Computed values

| Formula | Space group | Method | Remark | DOS within ~0.4 eV of E_F [states/eV per atom] |
|---|---|---|---|---|
| Ru3CoNi2Al6 | Amm2, No. 38 | HSE06 | doubtful | 0.235 |